Calculated properties

Within DFT-r2SCAN, ScInTe3 (Cmc21) is found to have a net spin moment of 0.00 Bohr magnetons per atom.